DFT results

## inverse perovskite LiBaF3
r2SCAN results
density: 5.29 g/cm^3
energy relative to the most stable decomposition products: -17 meV/atom
cohesion energy: 5.03 eV per atom
expt.: density 5.24 g/cm³ (single crystal)

## Na7Cr2Cl11 (C2)
r²SCAN+U results
density: 2.28 g/cm^3
energy relative to the most stable decomposition products: 54 meV/atom

## monoclinic Ti2Si2O7 (C2/m), spin polarization neglected
r2SCAN results
density: 3.64 g/cm^3
cohesion energy: 6.52 eV per atom

## monoclinic Cu3FeO4 (P21/m)
r2SCAN results
density: 5.99 g/cm^3
energy relative to the most stable decomposition products: 70 meV/atom
cohesion energy: 4.40 eV per atom

## orthorhombic OsNCl4 (Cmc21)
r2SCAN results
density: 3.53 g/cm^3
energy relative to the most stable decomposition products: 206 meV/atom
cohesion energy: 3.33 eV per atom

## RbOH (Cmc21)
r²SCAN+D3 results
density: 3.70 g/cm^3
energy relative to the most stable decomposition products: -196 meV/atom
expt.: RbOH (P21/m): density 3.203 g/cm³ (284 K)

## tetragonal YCd2 (I4/mmm)
r2SCAN results
density: 7.18 g/cm^3
energy relative to the most stable decomposition products: 77 meV/atom
cohesion energy: 2.39 eV per atom
N(EF): 0.30 per eV per atom

## Sr3NiScO6 (R-3c)
r2SCAN results
density: 5.29 g/cm^3
energy relative to the most stable decomposition products: -17 meV/atom
cohesion energy: 5.65 eV per atom
N(EF): 0.45 per eV per atom